Ca3CoO6 in Fm-3m by r²SCAN -> formation energy per atom -2.1 eV atom⁻¹
tetragonal K2ZrF4Br2 in I4/mmm, no. 139 by PBEsol (remark: without LO-TO splitting) -> highest Γ-point phonon frequency 552 1/cm
triclinic C10H14O4Ni in P-1, no. 2 by LDA -> computed minimum direct energy gap 1.085 eV
rhombohedral Mg4Pb3S6Se in R3m, no. 160 by HSE06 -> formation energy per atom -1.0 eV atom⁻¹
orthorhombic Zn2Cd2S2SeTe in Ama2, no. 40 by PET-OMat-S (machine-learned potential) -> bulk modulus B0 50 GPa
orthorhombic In2Au4SbBi in Fmmm, no. 69 by PET-MAD-S 1.6 (machine-learned potential) -> average volume per atom 24 Å³ per atom
Sr4Cu4TeSSe4 in P-1 by MACE-MPA-0 (machine-learned potential) -> bulk modulus B0 37 GPa
cubic ZrRuCoAl in F-43m, no. 216 by HISS (remark: doubtful: the cell isn't fully relaxed) -> computed band gap 1.0 eV
orthorhombic La2Lu2SiGeO in Cmmm, no. 65 by HISS (remark: doubtful: it includes the strain energy of another functional's geometry) -> energy relative to the ordered I4mm structure 0.115 meV atom⁻¹
Ti2MoGe6 in C222, +0.5% biaxial strain in the (001) plane by r²SCAN -> average volume per atom 16 Å³ per atom
hexagonal RbBeP in P6_3/mmc, no. 194 by PBEsol -> formation energy per atom -0.4 eV atom⁻¹
WFe3Ni4 in I4/mmm by r²SCAN -> N(E) within ~0.2 eV of EF 0.601 states/eV per atom, spin polarization near EF -17.68 %, largest local magnetic moment (spin contribution) 2.964 Bohr magnetons
ScAgSnS4 in Imma by HSE06 -> formation energy per atom -1.0 eV atom⁻¹
rhombohedral CoFe in R-3m, no. 166 by RPA@PBEsol (remark: doubtful: it includes the strain energy of another functional's geometry) -> relative energy vs. the C2/m polymorph -155.0 meV atom⁻¹
rhombohedral CaSnC2O6 in R-3, no. 148 by LDA -> Debye temperature from elastic wave velocities 380.9 K
monoclinic Y5Ga4 in C2/m, no. 12 by r²SCAN -> formation energy per atom -0.7 eV atom⁻¹
YbI2 in Pnnm, +5.4% shear strain between [001] and [100] by PBEsol (remark: doubtful: two programs disagree under PBEsol; 4f levels left out) -> computed minimum direct energy gap 3.389 eV
trigonal Ba3ZrTi2O9 in P-3m1, no. 164 by PBEsol -> average volume per atom 13 Å³ per atom
C18H10S2 in P21/c by PET-OMAD-S+D3(BJ) (machine-learned potential) -> lowest q = 0 optical phonon frequency ν_opt (minus sign if imaginary) 53.60 1/cm
tetragonal PCl5 in P4/nmm, no. 129 by v2-sregTM -> computed band gap 1.4 eV
PdIr3GeSi3 in R3 by r²SCAN -> computed band gap 0.0 eV
orthorhombic BeMg3Se2Te2 in Pmm2, no. 25 by WC -> electron effective mass m* 0.20 m_e
cubic NiAl2 in Fm-3m, no. 225 by r²SCAN -> N(E) within ~0.2 eV of EF 0.413 states/eV per atom, ⟨vF⟩ 9.313 10⁵ m/s, shear modulus (VRH average) 58.62 GPa, polycrystalline Young's modulus (Hill) 151.7 GPa, C11 203.0 GPa, C12 82.01 GPa
monoclinic C10H10I4N2Pt in C2/m, no. 12 by HISS -> computed band gap 1.6 eV
hexagonal CoCuBi3 in P6_3mc, no. 186 by vdW-DF-C09 -> average volume per atom 23 Å³ per atom
cubic Cu3IrZn8 in Pm-3m, no. 221 by PET-OMat-S (machine-learned potential) -> bulk modulus B0 74 GPa
rhombohedral TiAlBr6 in R-3, no. 148 by r²SCAN -> spin polarization near EF 100 %, largest local magnetic moment (spin contribution) 0.930 Bohr magnetons
tetragonal MnPtNi2 in P4/mmm, no. 123, in the MnPtPd2 lattice by PBEsol -> net magnetization 1.3 Bohr magnetons per atom
orthorhombic Al5Ga3As8 in Pmm2, no. 25 by GFN1-xTB (tight binding) -> average volume per atom 23 Å³ per atom
BaFeS2O8 in P-3m1, +1.5% uniaxial strain along [0001], other dimensions held by PBEsol -> largest local magnetic moment (spin contribution) 3.500 Bohr magnetons, elastic strain energy 0.792 meV atom⁻¹, uniaxial normal stress (compression negative) 1.176 GPa
triclinic C4H12I6O4Ta2 in P-1, no. 2 by PBEsol -> computed band gap 1.6 eV
tetragonal Mn7Ga in I4/mmm, no. 139 by BLYP -> N(E) within ~0.2 eV of EF 1.355 states/eV per atom, spin polarization near EF 33.85 %, largest local magnetic moment (spin contribution) 2.256 Bohr magnetons